1. monoclinic Sc2AlGa3N6 (C2/m): SevenNet-l3i5 (machine-learned potential) E_form -0.86 eV/atom
2. Hf3Co3Ge2Si (P-6): DFT-PBE (remark: doubtful: it includes the strain energy of another functional's geometry) E_form -0.63 eV/atom
3. L12 PtNi3 (Pm-3m): DFT-PBEsol (remark: doubtful: it includes the strain energy of another functional's geometry) E_form -0.05 eV/atom
4. WC-type TaN: WC (remark: doubtful: it includes the strain energy of another functional's geometry) E_form -1.56 eV/atom; vs lab value: TaN (phase not stated): formation enthalpy -252.3 kJ/mol (298 K)
5. monoclinic CoIr2Ni5Si8 (Pm): DFT-PBEsol E_form -0.64 eV/atom
6. monoclinic Sc9Al2InN12 (C2/m): DFT-PBE (remark: doubtful: it includes the strain energy of another functional's geometry) E_form -1.78 eV/atom
7. ordered As2Se0.5S2.5, two-dimensional crystal: DFT-PBE E_form -0.13 eV/atom
8. corundum-type In2O3 (R-3c): DFT-PBE (remark: doubtful: it includes the strain energy of another functional's geometry) E_form -1.52 eV/atom; vs lab value: formation enthalpy -925.92 kJ/mol, or -1.9193 eV/atom (α, 298 K)